Calculated properties

Task: estimate the r²SCAN result for H at an interstitial site (H_{i}) in cubic BAs (space group F-43m, no. 216) (charge 0, C3v symmetry, local vibrational mode: the 2nd highest of 4, 2-fold degenerate) (remark: may lie within the host's longitudinal optical band).
Answer: fraction of the mode's kinetic energy on a B atom 1.21 Å from the defect's H atom 0.62 and mode kinetic energy fraction on the defect H 0.14